First-principles data

According to HSE06, tetragonal PtTiZr$_{2}$ in P4/mmm, No. 123 (in the unit cell of Zr$_{2}$TiNi) has a density of states within about 0.2 eV of the Fermi level of 0.650 states/eV per atom and a mean Fermi velocity of 4.008 10⁵ m/s.
According to r2SCAN-L, rhombohedral S$_{5}$SeSn$_{3}$ in R3, No. 146 has a calculated smallest direct gap of 1.597 eV.
At the DD-r2SCANH level, orthorhombic sodium aurate in Cmcm, No. 63 shows a calculated smallest direct gap of 4.084 eV.
According to HSE06, YScCSe in P-6m2 has a shear modulus (Hill average) of 77.14 GPa, a Young's modulus (Hill average) of 188.8 GPa, an elastic constant C11 of 211.0 GPa, an elastic constant C12 of 70.42 GPa, an elastic constant C13 of 55.53 GPa and an elastic constant C33 of 238.8 GPa.